Calculated properties

Task: estimate the r²SCAN result for RhAlCu2 in Pmm2 (-3% biaxial strain in the (001) plane).
Answer: volume 12.5 Å³ per atom

Task: estimate the r²SCAN result for Ac2CaO4 in I4/mmm.
Answer: volume 17.1 Å³ per atom